## Pb2Sn2S3Se (space group R-3m), -4.5% uniaxial strain along [0001]
DFT-LDA results
theoretical bandgap: 0.00 eV